{"compound": "Ba(N₃)₂", "space_group": "I4/mmm", "method": "HSE06", "calculated band gap [eV]": 4.57}
{"compound": "TaSeCl₃", "space_group": "Cmce", "method": "HSE06", "calculated band gap [eV]": 1.11}
{"compound": "BaAlH₅", "space_group": "P2₁", "method": "HSE06", "calculated band gap [eV]": 4.31}
{"compound": "MgRhSeCl₃", "space_group": "P2₁/m", "method": "HSE06", "calculated band gap [eV]": 2.34}
{"compound": "KNa₂NbO₄", "space_group": "I4̄2m", "method": "r2SCAN", "calculated band gap [eV]": 4.91}
{"compound": "Ir₆Sn₅B₂", "space_group": "P6̄2m", "method": "r2SCAN+rVV10", "calculated band gap [eV]": 0.00}
{"compound": "Ca₃GeSe₄", "space_group": "R3m", "method": "r2SCAN+rVV10", "calculated band gap [eV]": 1.12}
{"compound": "LaAcAl2O6", "space_group": "P4/mmm", "method": "HSE06", "calculated band gap [eV]": 5.12}